InMgLi (021) (Cmcm, no. 63) was studied in DFT (r2SCAN), where its electron work function equals 3.10 eV.
Al<sub>3</sub>Sc<sub>9</sub>N<sub>2</sub> (10-10) (P-3m1, no. 164) was studied in DFT (r2SCAN), where its electron work function equals 3.51 eV.
In<sub>2</sub>Cu<sub>2</sub>La (310) (C2/m, no. 12) was studied in DFT (PBEsol), where its electron work function equals 3.85 eV.
cubic Laves phase W<sub>2</sub>Zr (331) was studied in DFT (r2SCAN), where its electron work function equals 3.73 eV.
Within DFT (r2SCAN), PrCaSi<sub>3</sub> (001) (P2<sub>1</sub>/m, no. 11) is found to have an electron work function of 2.48 eV.
Sn<sub>3</sub>Rh<sub>4</sub>Nd<sub>2</sub> (131) (Cmce, no. 64) was studied in DFT (r2SCAN), where its electron work function equals 4.01 eV.
Ga<sub>5</sub>Ti<sub>4</sub> (110) (I4/mmm, no. 139) was studied in DFT (r2SCAN), where its electron work function equals 4.30 eV.
Lu<sub>3</sub>CO<sub>2</sub> (131) (C2/c, no. 15) was studied in DFT (r2SCAN), where its electron work function equals 2.67 eV.
IrTa<sub>8</sub> (301) (I4/mmm, no. 139) was studied in r²SCAN+rVV10, where its electron work function equals 4.82 eV.
Co<sub>9</sub>YSi<sub>2</sub> (110) (I4<sub>1</sub>/amd, no. 141) was studied in DFT (r2SCAN), where its electron work function equals 4.08 eV.
The (510) surface of Fe3Co7 (C2/m) was studied in r²SCAN+rVV10, where its electron work function equals 4.95 eV.
ZnNi<sub>4</sub>Zr (100) (F-43m, no. 216) (NM calculation) was studied in DFT (r2SCAN), where its electron work function equals 4.70 eV.